Computed values

TASK predicts that FePbO3 (space group R-3) has a magnetic moment per atom of 0.80 μ_B/atom.
HSEsol gives a Bi atom occupying an Al lattice site in NiAs-type AlAs (4.17% Bi substitution) a density of states within about 0.4 eV of the Fermi energy of 0.144 states/eV per atom.
r2SCAN predicts that Mg3Lu4Co2 (space group P2/m) has a D_calc of 7.382 g/cm3, an average nearest-neighbor distance ⟨dNN⟩ of 2.707 Å, a cell parameter a of 7.415 Å, a unit-cell parameter b of 3.575 Å, a length of lattice vector c of 8.044 Å and a lattice parameter β (conventional cell) of 110.0 deg.
r2SCAN predicts that Se-site As (As_Se) in BaAg2GeSe4 (space group I222) (1 in every 16 substituted) has a substitution energy E_sub of 1.45 eV.
LDA gives the (100) face of AgCd2AlO4 (space group I-42m) (12.6 Å thick layer) (remark: doubtful: it includes the strain energy of another functional's geometry) a surface energy of 1.38 J m⁻².
BEEF-vdW gives Co6Cu2AgAl6 (space group Fmmm) (remark: doubtful: it includes the strain energy of another functional's geometry) an enthalpy of mixing ΔH_mix from the I4/mmm end members Co2CuAl2 and Co2AgAl2 of 15.73 meV/atom.
r2SCAN gives Hf-site vanadium (next to 10 Hf and 2 Si) in Hf8Si (space group I4/mmm) (1 in every 24 substituted) a density of states within about 0.4 eV of the Fermi energy of 0.962 states/eV per atom.
SCAN predicts that BaOsTeO6 (space group P312) has a maximum local spin moment of 1.491 μB.
r2SCAN predicts that Sc8Si3Te4Se (space group R-3m) has a density of states within about 0.4 eV of the Fermi energy of 0.330 states/eV per atom.
r2SCAN gives the (010) face of ZrAgAl (space group Cmcm) (8.0 Å thick layer) an average nearest-neighbor distance ⟨dNN⟩ of 2.706 Å, a slab thickness d between the centres of the outermost atoms of 6.677 Å and a minimum interatomic distance of 2.578 Å.
PET-MAD-S 1.6 (machine-learned potential) gives a neutral Te-on-Ge antisite (Te_Ge) (site 4 of 4) in SnGe4Se3Te2 (space group Cm) (30-atom supercell, referenced to the pure elements) (remark: doubtful: it relaxed to a cell whose proportions differ from the given one's by over 8%) a defect formation energy of 1.07 eV.
HSE06 predicts that a neutral Pd-on-Zn antisite (Pd_Zn) in Sc4Ir2PdZn (space group R-3m) (32-atom simulation cell) has a density of states within about 0.4 eV of the Fermi energy of 0.389 states/eV per atom.
MACE-MPA-0 (machine-learned potential) gives NiBiO4 (space group I4_1md) an atomic volume of 12.4 Å^3/atom.
PBEsol predicts that a neutral Sr vacancy (V_Sr) in Sr2Au3Al4Sb (space group P-4m2) (30-atom supercell, referenced to the pure elements) has a defect formation energy of 3.07 eV.
vdW-DF2 predicts that a neutral Au-on-Sn antisite (Au_Sn) in AuCu4Sn (space group F-43m) (24-atom simulation cell) has a density of states within about 0.4 eV of the Fermi energy of 0.370 states/eV per atom.
PET-OMat-S (machine-learned potential) predicts that Zr-site Ru (Ru_Zr) in zirconium triselenide (space group P2_1/m) (1 in every 8 substituted) (remark: doubtful: it includes the strain energy of another functional's geometry) has a substitution energy E_sub of 4.88 eV.